Calculated properties

r²SCAN ΔSCF on r²SCAN+rVV10 geometries run on amorphous HfO2 with 6.7 OH per nm², Cl atom (bonded to Hf, and to Hf of the surface) of intact adsorbed HfCl4, coverage 0.84 per nm² (remark: not checked against measurements; one small patch, and a learned potential made the glass) finished: core-level Cl 2p3/2 binding-energy shift (relative to Cl bonded to Hf in gaseous HfCl4) = -2.93 eV, initial-state part of the Cl 2p3/2 shift (relative to Cl bonded to Hf in gaseous HfCl4) = -1.75 eV, final-state (screening) part of the Cl 2p3/2 shift (relative to Cl bonded to Hf in gaseous HfCl4) = -1.18 eV
PBE0-D3(BJ) run on the gas-phase reaction MoO2(acac)2 + NH3 → MoO2(NH2)(acac) + Hacac, acac: acetylacetonato (remark: not checked against measurements) finished: reaction enthalpy at 298 K = 58.1 kJ/mol, reaction entropy at 298 K and 1 bar = 55 J/(mol K)
HSE06 on r²SCAN+rVV10 geometries run on Al-doped ferroelectric orthorhombic HfO₂ (Pca2_1) with 12.5% of the cations substituted, the dopants clustered on neighboring sites and charge-compensating vacancies on 3.12% of the O sites, stress: 0, cell: Hf₂₈Al₄O₆₂, polarization switching: homogeneous, path: via tetragonal (remark: not checked against measurements; the tetragonal structure is distorted) finished: switching barrier = 46.1 meV per formula unit
r2SCAN run on GaAs in F-43m, ordered alloy with germanium at a site fraction x = 1/8 on the gallium sublattice, Ga₇GeAs₈ (F-43m), uncharged cell, stretched in the [111] direction with all other strains free to relax finished: true tensile stress (at 1% tensile strain) = 0.84 GPa, true tensile stress (at 2.5% tensile strain) = 2.28 GPa, true tensile stress (at 5% tensile strain) = 4.81 GPa, true tensile stress (at 7.5% tensile strain) = 7.11 GPa, true tensile stress (at 10% tensile strain) = 9.10 GPa, true tensile stress (at 12.5% tensile strain) = 10.6 GPa
PBEsol on HSE06 geometries run on amorphous SiO2 on amorphous InGaZnO4 (model 2), Mg on Ga's site with added H (charge 0; 4.3 Å into the amorphous InGaZnO4 from the interface; nearest its centre are O at 1.1 Å, H at 1.5 Å and Mg at 1.5 Å) in a stack (remark: atoms' shifts narrowly missed their lab check; one small model of the interface) finished: initial-state O 1s binding-energy shift caused by the defect (one atom 3.6 Å from the defect's centre) = 0.21 eV, initial-state Zn 2p binding-energy shift caused by the defect (one atom 3.8 Å from the defect's centre) = 0.29 eV, initial-state Zn 2p binding-energy shift caused by the defect (one atom 4.2 Å from the defect's centre) = -0.15 eV, initial-state In 3d binding-energy shift caused by the defect (one atom 4.2 Å from the defect's centre) = 0.11 eV, initial-state O 1s binding-energy shift caused by the defect (one atom 4.5 Å from the defect's centre) = -0.03 eV
HSE06 on r²SCAN geometries run on In-Ga-Zn oxide (amorphous, 2:1:1 metal atomic ratio), O atom (neighbours Zn at 1.93 Å (which has 4 O), In at 2.13 Å (5 O), In at 2.22 Å (6 O), In at 2.61 Å (5 O); 2.62 Å from the defect) at an O vacancy (charge +1; the missing O was bonded to 2 In and 2 Zn; nearest metals Zn at 1.8 Å, Zn at 1.9 Å, In at 2.0 Å, In at 2.4 Å and Ga at 3.7 Å) (remark: a learned potential made the glass; it may ionize in a larger cell; this form is never the stable one in HSE06) finished: net s spin on the atom (in its PAW sphere) = 0.011 electrons, net p spin on the atom (in its PAW sphere) = 0.059 electrons
LDA run on anatase cell of 8 TiO₂ units in which yttrium replaces 2 of the titanium atoms and fluorine replaces 2 of the oxygen atoms, most stable ordering identified (P-1), optimized at zero stress, undistorted anatase axes labeled so that a ≤ b, single-domain state at 0 K and fixed strain (remark: the same calculation in r2SCAN+rVV10 missed its lab check; the anatase cell is partly reconstructed) finished: mean static permittivity = 41.9, static permittivity along a = 41.1, static permittivity along b = 57.2, static permittivity along c = 27.4
r2SCAN run on 4H-SiC, H at an interstitial site paired with Be on the Si site, 4H polytype, charge -1, nearly C3v symmetry, atom: the defect's H, with 1 C and 1 Be as neighbours finished: single-atom (Einstein) wavenumber (stiffest axis, with all other atoms held) = 3232 cm-1, single-atom (Einstein) wavenumber (middle axis, with all other atoms held) = 481 cm-1, single-atom (Einstein) wavenumber (softest axis, with all other atoms held) = 458 cm-1
r²SCAN+rVV10 on r²SCAN geometries run on extra Al atom in phosphosilicate glass with one P to eight Si, charge q = 0, average of all cells (remark: not checked against measurements; the glass is a bond-switching model; a saddle is unconfirmed; charge or spin leaves the guest in some cells; a lower path may be missing) finished: barrier to migrate 10 Å from its lowest site = 6.20 eV
PBE0-D3(BJ)//ωB97X-D3(BJ) run on gas-phase ion-pair formation e⁻ + BH2(NHtBu) → BH2⁻ + NHtBu⁺ (rearranged) + e⁻ (remark: not checked against measurements; a ground state's spin is unsure) finished: thermochemical threshold energy at 0 K = 10.26 eV
HSE06 (relaxed in HSE06) run on N occupying the oxygen site in amorphous 4:2:3 In-Ga-Zn oxide, O site coordinated by one Ga (1.88 Å), two Zn (2.05, 2.06 Å) and one In (2.41 Å) in the pristine host (remark: a learned potential made the glass; not checked against measurements, and a related check on crystals missed; one site in one model) finished: transition level below conduction band (+1/0) = 0.83 eV, transition level below conduction band (0/-1) = 1.45 eV, transition level above valence band (+1/-1) = 1.25 eV, transition level above valence band (+1/0) = 1.56 eV, transition level above valence band (0/-1) = 0.94 eV
r²SCAN ΔSCF on r²SCAN+rVV10 geometries run on OH-terminated α-cristobalite SiO₂(101) bearing 4.9 single Si–OH groups per square nanometer, O atom (in Cl3H2HfO3Si; bonded to Si and Hf) of the adsorbed product of the step Si-O-H* + HfCl4 → Si-O-HfCl3* + HCl (earlier: SiCl4 binds at O-H and loses Cl as HCl, then H2O replaces the grafted group's Cl with OH, releasing HCl (three times)), 0.61 nm⁻² coverage (remark: its lab check passed, but had no case like this; the product may have lower forms) finished: core-level O 1s binding energy (from the vacuum level of the adsorbate-free surface, calibrated to one measured line) = 537.26 eV, core-level O 1s binding-energy shift (relative to the substrate's own line) = -0.71 eV, initial-state part of the O 1s shift (relative to the substrate's own line) = -0.17 eV, final-state (screening) part of the O 1s shift (relative to the substrate's own line) = -0.54 eV
ωB97X-D3(BJ) run on gaseous SnCl3⁺, singlet, cation of: tin trichloride finished: zero-point energy = 0.105 eV
rev-vdW-DF2 run on CH₂OH* → HCHO* + H* step on the Ni-terminated δ-Ni₂Si(100) slab (axes b < a < c) (remark: not checked against measurements) finished: reaction energy (each species adsorbed separately) = -0.08 eV
PBEsol run on La-doped wurtzite AlN with La on 8.33% of cation sites, film orientation (0001), biaxial strain +1%, one Al₄₄La₄N₄₈ SQS, switching path: uniform, via layered hexagonal (remark: not checked against measurements) finished: switching barrier = 344.4 meV per formula unit, energy of the reversed state relative to the start, with the dopants left in place = 0.9 meV per formula unit, spontaneous polarization (half the charge switched along c) = 121.2 μC/cm²
detailed balance with unit sticking on optB88-vdW//rev-vdW-DF2 run on Si(CH3)3(OC(CH3)(CHC(CH3)(O))) adsorbed on Cu(111) (remark: the same calculation in rev-vdW-DF2 missed its lab check on binding energies) finished: log10 of the desorption rate constant in s⁻¹ (200 °C) = 6.1, log10 of the desorption rate constant in s⁻¹ (300 °C) = 8.3, log10 of the desorption rate constant in s⁻¹ (400 °C) = 9.8
ωB97M-V//PBE0-D3(BJ) run on gas-phase reaction Pb(NEt2)4 → Pb(NHEt)(NEt2)3 + C2H4 (remark: not checked against measurements) finished: activation enthalpy at 298 K (one step) = 245.5 kJ/mol, Gibbs energy of activation at 298 K and 1 bar (one step) = 245 kJ/mol, Gibbs energy of activation at 500 K and 1 bar (one step) = 246 kJ/mol, Gibbs energy of activation at 700 K and 1 bar (one step) = 246 kJ/mol
r²SCAN+rVV10 run on amorphous SiOCN with 11 at.% H (Si₄₀O₄₀N₁₈C₁₀H₁₄ model), one HCl molecule, at one supercell's bottleneck, ringed by 7 Si, 2 N and 5 O atoms and centred 1.75 Å from the nearest atom of the empty host, with a closest H–O contact of 1.84 Å (remark: not checked against measurements; the glass is a bond-switching model; for the intact gas, which may also react with the glass) finished: barrier to permeation (highest point of the easiest path through the glass, relative to the free gas) = 2.63 eV, barrier to diffusion (highest point of the easiest path through the glass, relative to the lowest site) = 3.21 eV, zero-point correction to the barrier to permeation = 0.08 eV
HISS run on V_O near the a-HfO₂/a-In₂O₃ interface, 5.4 Å into the amorphous HfO2 from interface 1, total charge +2, reaction: H in the O vacancy + H on a nearby anion → the vacancy + H2 (remark: one path at one site in one model; an end point may not be fully relaxed; may include a change elsewhere in the stack; more than one step, with one saddle converged; not checked against measurements) finished: forward barrier = 1.33 eV, reverse barrier = 0.33 eV
HISS run on interstitial C near the interface of SiO₂ on the polar faces of 4H-SiC, 2.2 Å into the amorphous SiO2 from interface 2, the C face, (000-1), of 4H-SiC against SiO2, bonded to 2 O + 1 Si at charge +2, bonded to 1 O + 2 Si at charge -2, Fermi level at the VBM of 4H-SiC, against graphite (remark: one site in one model; not checked against measurements) finished: formation energy (charge +2) = 2.66 eV, formation energy (charge -1) = 7.94 eV, formation energy (charge -2) = 12.67 eV
ωB97M-V/SMD//B3LYP-D4 run on wet-chemical oxidation of the germanium–tin bond in GeH₃–SnH₃ (GeSn cluster model) by aqueous peracetic acid, one-step oxidation pathway at c_etchant = 1 M, model with 3 additional explicit H₂O (remark: this method missed its lab check; the change with temperature is unreliable; B3LYP-D4 and ωB97M-V disagree, so the saddle may be misplaced; probably too high, as this functional overestimates saddles with a long O-O bond) finished: Gibbs energy barrier at 80 °C (largest rise from the reactants or any minimum reached first) = 147.6 kJ/mol, log10 of the Eyring rate per bond in s⁻¹ (80 °C, 1 mol/L of etchant) = -9.0
HISS run on monoclinic Ga₂O₃, Ni on the Ga site, at the Ga site with 6 O neighbors (average distance 2.00 Å), spin moment 0 μB in the +1 charge state and 1 μB in the 0 charge state (remark: this method missed its lab check) finished: transition level above valence band (+1/0) = 1.24 eV, transition level below conduction band (+1/0) = 4.15 eV
CCSD(T)//PBE0-D3(BJ) run on gas-phase reaction InMe2(StBu) → InMe2 + StBu (remark: not checked against measurements) finished: bond dissociation enthalpy at 298 K = 313.8 kJ/mol
HSE06-D3(BJ)//r²SCAN+rVV10 run on TiO₂ termination of the clean tetragonal SrTiO₃(001) surface, etch step HBr(g) → Br (on 1 Ti) + H (on 1 O) (HBr splitting its H-Br bond, starting over Ti and O), 1.21 nm² supercell (remark: not checked against measurements) finished: reaction energy (from the separated reactants to the product) = -2.08 eV